PBE gives Al2AsSb (P3m1, #156) (remark: doubtful: the gap is so narrow that the bands may be inverted) a hole conductivity effective mass (directional harmonic mean) of 0.207 m_0.
rSCAN predicts that Pb2TiZrO6 (P4/mmm, #123) has a hole conductivity effective mass (directional harmonic mean) of 0.465 m_0.